First-principles data

Sr<sub>6</sub>Pd<sub>5</sub> (Immm) was studied in r²SCAN, where its hyperbolic bandwidth equals 0.00 eV and its average interband contribution to Im(ε) in the 800–2500 nm range equals 34.